RPBE predicts that N diffusion along the coincidence interface of Cu(111) with Ru(0001) (matched at 13:12 surface cells, rotated by 16.1°, Ru strained by -2.7% and -2.7%) (remark: the same calculation in r2SCAN missed its lab check; an idealized interface; metastable, as the host can rebuild around the defect) has an Ea along [-101], with any defect formation energy included of 1.11 eV, an Ea along [1-21], with any defect formation energy included of 1.11 eV, a minimum activation energy over directions, referenced to bulk diffusion of 0.25 eV and a ΔQ + E_seg for the direction of lowest activation energy, with ΔQ = Qgb − Q_bulk of -1.49 eV.
r2SCAN molecular dynamics gives one impact of a neutral 15 eV Ar atom on Mo(110), with half a layer of O in threefold hollows (2×1) (incident along the normal, aimed at a point 0.1 Å from the highest Mo atom, on a line that passes 1.77 Å from O 1.1 Å above the top and 1.78 Å from O 1.1 Å above the top, slab at 0 K, depths below the host's highest atom, negative above it) (remark: one trajectory, not a mean) an instantaneous slab kinetic energy (t = 334.5 fs) of 3.00 eV.
r2SCAN with HSE06 band edges predicts that interstitial Ar in Zn4SeS3 in P-43m (an ordered alloy, in the growth that favours it most, with chemical potentials relative to the elements of 0 eV for Ar) (remark: a lower state may be missing; not checked against measurements) has a defect formation energy of the +2 charge state for EF at the valence band edge of 2.58 eV, a defect formation energy of the +1 charge state for EF at the valence band edge of 3.69 eV, a defect formation energy of the 0 charge state for EF at the valence band edge of 4.57 eV, a defect formation energy of the -1 charge state for EF at the valence band edge of 7.83 eV, a defect formation energy of the -2 charge state for EF at the valence band edge of 11.01 eV and a formation energy with the Fermi level at midgap of 4.57 eV.
DFT-HSE06 predicts that the Ca-Hf pair (Ca(Ga)–Hf(Ga)) in monoclinic gallium sesquioxide (ground-state structure at each charge state q) (remark: the supercell may bias an open shell's anisotropy; not checked against measurements) has a ΔE_form at ε_vol = -1.5% (hydrostatic), q = +1, EF at VBM of 347 meV, a ΔE_form at ε_vol = +1.5% (hydrostatic), q = +1, EF at VBM of -360 meV, a strain-induced shift in formation energy under +2% in-plane biaxial strain on (001), q = +1, EF = E_VBM of -602 meV, a formation energy change ΔE_form at the VBM for defect charge +1 (uniaxial stress ∥ [100], -1% strain) of 74 meV and a formation energy change ΔE_form at the VBM for defect charge +1 (uniaxial stress ∥ [100], +1% strain) of -70 meV.
PBEsol on HSE06 geometries predicts that Tc substituting for Zr in baddeleyite (zirconium(IV) oxide) (charge -3, spin 1, about C1 symmetry, nucleus: O with 3 Zr at 2.06 to 2.14 Å, 3.06 Å from the atom with the most spin) (remark: this charge is never the stable one; the ground state is unsure) has an isotropic ¹⁷O hyperfine constant A_iso of -2.28 MHz, a ¹⁷O anisotropic HFCC A_aniso (A∥ = A_iso + 2A_aniso) of -0.62 MHz, a nuclear quadrupole coupling constant of ¹⁷O of 0.95 MHz and a Voronoi atomic spin population ρ of 0.012 electrons.
DFT-r2SCAN gives Cr on Si's site at the Si core of the basal 30° Shockley partial in SiC in P63mc (4H polytype, Burgers vector 1/3⟨1-100⟩, line along ⟨11-20⟩, glide plane (0001), core structure: glide set, with its core atoms paired along the line, one defect per 12.3 Å of line) (remark: not checked against measurements) a 0/-1 charge-state transition energy at the dislocation core, referenced to the bulk valence band edge of 1.76 eV and a 0/-1 charge-state transition energy in the bulk crystal, away from the dislocation, referenced to the bulk valence band edge of 2.19 eV.
rev-vdW-DF2 on r2SCAN+rVV10 geometries predicts that single Ga atom on suspended single-layer 1H-MoTe2 with one V_Te in the top face (remark: not checked against measurements) has a penetration barrier from above, relative to the landing site of 3.43 eV and an energy barrier for penetration through the sheet from below, measured from the landing site of 1.91 eV.
HISS gives a Ge vacancy near the SiO2/Si0.75Ge0.25(001) interface (Si0.75Ge0.25 strained to Si) (distance into Si0.75Ge0.25 from interface 1: 2.1 Å, first coordination shell of 1 Ge and 3 Si) (remark: one site in one model; one charge is only metastable; the defect moves or rebonds away from this site; includes a wider rearrangement of the stack; its rebonding leaves an atom further out short of a bond; the same calculation in HSE06 missed its lab check) an ε(-1/-2) − E_VBM, Si0.75Ge0.25 of 1.60 eV.
DFT-r2SCAN predicts that the recoil ejection of Br from the surface of initially bare Ge(100), with buckled dimers (p(2×2)), then modified (added Br: 6.3 per nm²) (kick along the outward normal to the Br atom, which has 1 Br-Ge bond to the surface and is outermost, 1.28 nm² cell at 0 K) has a Br–Ge distance (bond to the surface, before recoil) of 2.31 Å and a pre-kick Bader charge of the kicked Br of -0.40 e.
HSE06 on r2SCAN geometries predicts that a Ga atom (bonded to 4 O; 2.69 Å from the defect) at interstitial H (charge -1; as a hydroxyl; nearest metals Zn at 2.5 Å, Ga at 2.5 Å, Zn at 2.6 Å, Ga at 2.7 Å and Zn at 2.8 Å) in amorphous In-Ga-Zn oxide (In:Ga:Zn = 1:1:2) (remark: such values missed their lab check; a learned potential made the glass; metals trap two of the electrons, and in HSE06 such forms are almost never as stable as charge +1; includes a lasting rearrangement of the glass) has a gallium-71 quadrupolar coupling C_Q of 22.9 MHz.
DFT-HSE06 gives the Sc-Ta pair (Sc(Hf)–Ta(Hf)) in ordered Hf0.5Zr0.5O2 in Pc (ordered alloy, lowest-energy configuration for each charge state) (remark: the supercell may bias an open shell's anisotropy; not checked against measurements) a thermodynamic transition level ε(+1/0) relative to the valence band maximum at a hydrostatic volumetric strain of -1.5% of 0.580 eV, a thermodynamic transition level ε(+1/0) relative to the valence band maximum at a hydrostatic volumetric strain of +1.5% of 0.601 eV, a thermodynamic transition level ε(+1/0) relative to the valence band maximum under -2% biaxial strain in the (001) plane of 0.608 eV, a thermodynamic transition level ε(+1/0) relative to the valence band maximum under +2% biaxial strain in the (001) plane of 0.590 eV, a (+1/0) charge transition level above the VBM at -1% strain under uniaxial stress along [100] of 0.587 eV and a (+1/0) charge transition level above the VBM at +1% strain under uniaxial stress along [100] of 0.592 eV.
rev-vdW-DF2 predicts that an ordered monolayer of the sulfonic acid C6H6O3S (R-SO3H → RSO3* + H*, R = phenyl, H* on a surface anion) on bare wurtzite ZnO(10-10) (3.98 molecules per nm², 2 per cell) (remark: this kind of calculation missed its lab check; such changes were mostly too negative) has a work function shift relative to the uncoated surface, from the vacuum potential step in the absence of band bending of -0.80 eV.
r2SCAN+rVV10 gives the band of the bend of SiH bonded to Ge and two Si (2 modes per cell) at the reacting site after the step BH3(g) → BH2* + H* (at two bonded surface atoms (bare Ge and bare Ge)) on otherwise H-passivated (110) surface of Si (computational cell 1.3 nm² in area) (remark: the product may have lower forms) a minimum harmonic wavenumber among the band's modes of 621 1/cm and a harmonic wavenumber of the highest mode in the band of 628 1/cm.
DFT-r2SCAN gives a Zn atom (bonded to 4 O; 3.56 Å from the defect) at an O vacancy holding two H (charge 0; as two H on metals; the missing O was bonded to 4 Zn; nearest metals Zn at 1.7 Å, Zn at 2.0 Å, Zn at 2.5 Å, Zn at 3.1 Å and Zn at 3.4 Å) in amorphous oxide of In and Zn in the atomic ratio 1:3 (remark: such values missed their lab check; a learned potential made the glass; includes a lasting rearrangement of the glass) a C_Q(⁶⁷Zn) of -18.3 MHz and a η (EFG) of 0.56.
TASK predicts that interstitial H near the interface of HfSiO4 on Si(001) (0.2 Å into the amorphous HfSiO4 from interface 2, the lower (001) face of Si against HfSiO4, bonded to 2 Si at charge +1, bonded to 1 Si at charge -1) (remark: one site in one model; the same calculation in HSE06 missed its lab check) has a +1/0 trap level above the silicon valence band edge of 0.18 eV and a 0/-1 trap level above the silicon valence band edge of 0.40 eV.
DFT-PBEsol predicts that the band of the bend of OH bonded to two Hf and Mo (the higher in wavenumber of 2 such; one mode per cell) at the reacting site before the step O-H* + O-MoO2Cl* → (O)2MoO2* + HCl (earlier: MoO2Cl2 binds at O-H and loses Cl as HCl) on hydroxylated (001) face of monoclinic-phase HfO2 with bridge-bonded OH at an areal density of 7.6 nm⁻² (computational cell 1.1 nm² in area) (remark: not checked against measurements; rough, from few k-points) has an infrared band strength per cell, summed over the two in-plane axes of 100 km/mol.
harmonic transition-state theory on rev-vdW-DF2 predicts that the reaction Co(tmeda)Cl2* + H* → Co(tmeda)Cl* + HCl* on Co/Si-terminated CoSi2(110) (tmeda: tetramethylethylenediamine) (remark: this method missed its lab check on barriers; the path's real top is probably higher; probably too high; only an estimate, as no saddle converged) has a log10 of the forward reaction rate per site in s⁻¹ at unit coverages and 200 °C of 5.1, a log10 of the forward reaction rate per site in s⁻¹ at unit coverages and 300 °C of 7.0, a log10 of the forward reaction rate per site in s⁻¹ at unit coverages and 400 °C of 8.4 and a log10 of the reverse rate coefficient in s⁻¹ per surface site at 300 °C, for unit coverages of the reacting species of 9.5.
PBEsol ΔSCF on r2SCAN+rVV10 geometries gives a surface Ti atom (bonded to 5 N, and to C of the adsorbate; 0.1 Å above the adsorbate-free surface's top heavy atom) beside the adsorbed product of the step AlEt3 → AlEt2* + Et* on bare TiN(100) (coverage 0.86 per nm²) (remark: its lab check passed, but had no case like this; its calibration, in a metal, may not carry over; the product may have lower forms) a Ti 2p3/2 binding energy (referenced to the Fermi level, calibrated to one measured line) of 454.96 eV.
rev-vdW-DF2 predicts that single Sr atom on unsupported 1H-phase TaS2 monolayer with one substitutional O at an upper-face S site (adsorption minimum, atom coming from beneath the sheet) (remark: the same calculation in r2SCAN+rVV10 missed its lab check) has a z coordinate relative to the sheet's mid-plane of -3.42 Å.
RPBE//rev-vdW-DF2 predicts that Rh(CH2CHCH2)(CO) on the Si-terminated RhSi(011) surface (MnP type, axes b < a < c) with a precoverage of 15.2 Si per nm² (slab area 1.58 × 10⁻¹⁴ cm² per cell) (remark: the same calculation in rev-vdW-DF2 missed its lab check on clean surfaces) has a formation energy ΔEf with respect to solid rhodium and gaseous CH4, H2O and H2 of 4.69 eV.
PBEsol on r2SCAN geometries predicts that vacancy-mediated vanadium diffusion in copper dialuminide in I4/mcm (replacing aluminum, with an aluminum-site vacancy as its partner) (remark: not checked against measurements) has a binding energy of the solute–vacancy pair (positive values mean binding) of 0.53 eV.
RPBE on r2SCAN geometries predicts that the Fe interstitial in titanium carbosilicide in P63/mmc (remark: not checked against measurements) has a Fe defect formation energy (reference: elemental bulk Fe) of 0.91 eV.
LC-ωPBE-D3(BJ)/SMD//B3LYP-D4 gives the aqueous Si(GeH3)2(OH)-GeH3 + HF + H3O⁺ reaction (Si–Ge cleavage, SiGe cluster model) (1 M pre-complexed etchant, +3 explicit H2O, associative route, alternative to the lowest route found) (remark: this method missed its lab check; ωB97M-V's barriers for Ge and SiGe are far above those from measured etch rates) a ΔG‡ at 25 °C (maximum rise in G from the reactants or any prior minimum) of 124.9 kJ mol⁻¹.
HSE06 on r2SCAN geometries gives an O atom (bonded to 2 In and 2 Zn at 1.94 to 2.24 Å) (the higher in coupling of 2 such) in amorphous In-Zn oxide (In:Zn = 2:1) (defect-free, quenched sample 7) (remark: such values missed their lab check; a learned potential made the glass) a ¹⁷O C_Q of -2.05 MHz.
RPBE//r2SCAN+rVV10 predicts that the reaction O(surface) + Br2(g) → 2 Br(surface) + 1/2 O2(g) on initially bare rutile SnO2(110), after replacing 2.3 O per nm² by 2 Br each (1.29 nm² cell) (remark: not checked against measurements; sensitive to the slab's thickness) has an integral reaction energy at this coverage, averaged from zero coverage of 0.00 eV.
rev-vdW-DF2 gives the reaction chd* → cyclo[CH2CHCHCHCHCH]* + H* on Rh(111) precovered with 1.9 (EtCp) per nm² (1.57 nm² cell, chd: 1,3-cyclohexadiene) (remark: this method missed its lab check on clean surfaces' barriers) a forward activation barrier from the adsorbed reactant of 0.35 eV.
r2SCAN+rVV10 gives w-AlN with 4.17% As on the anion sublattice (mechanically free, Al48N46As2 cell, lowest of the unconstrained pathways found for reversing the polarization of 48 formula units) (remark: not checked against measurements) a transition-state energy for polarization switching, relative to the initial polar state of 94.7 meV per formula unit.
r2SCAN+rVV10 gives RuCp2 adsorbed on bare zinc-blende ZnS(110) (0.82 intact molecules per nm²) a shortest C(adsorbate)-Zn(surface) bond length of 2.44 Å, a maximum adsorption-induced Ru–C bond length change of -0.021 Å and a largest change in C-C bond length on adsorption of 0.016 Å.
DFT-HSE06 predicts that a Ge dangling bond (backed by two O and one Ge) with added OH near the interface of GeO2 on Ge(001) (model 2) (1.2 Å into the amorphous GeO2 from interface 1) (remark: one site in one model) has an integrated spin density in charge state 0 of 0.00 μ_B.
HSE06 on r2SCAN+rVV10 geometries predicts that a bilayer of GaSe-type GaInS2 (S-Ga-In-S from the bottom) on SnSe2 in AbC AccA stacking (sites lettered from the bottom, anions in capitals, strained to a common lattice) (remark: not checked against measurements) has a VB maximum at 0.22 of the Γ-to-M segment (upper vacuum level set to zero) of -6.746 eV, a VBM weight on layer 1 from the bottom of 100 %, a VBM weight on layer 2 from the bottom of 0.00 %, a conduction band minimum at M relative to the top vacuum level of -5.336 eV, a projected weight of the lowest-energy conduction band state on layer 1 from the bottom of 97 % and a projected weight of the lowest-energy conduction band state on layer 2 from the bottom of 3 %.
PBEsol on HSE06 geometries gives Co substituting for Ga in zinc-blende gallium monoarsenide (charge -1, spin 3/2, about Td symmetry, nucleus: Ga with 4 As at 2.45 to 2.46 Å, 6.94 Å from the atom with the most spin, mean of 12 alike) a Voronoi atomic spin population ρ of 0.000 electrons.
r2SCAN ΔSCF on r2SCAN+rVV10 geometries gives a surface O atom (bonded to Si; 2.8 Å below the adsorbate-free surface's top heavy atom) beside adsorbed atomic F on α-cristobalite SiO2(101) with 4.9 Q³ silanols/nm² (surface coverage 0.61 nm⁻²) (remark: its lab check passed, but had no case like this; at best metastable, as a reacted form is lower; a bond of the surface opens; about the mean of a spin-split line) an O 1s CLS in the initial-state approximation, relative to the substrate peak of 0.64 eV.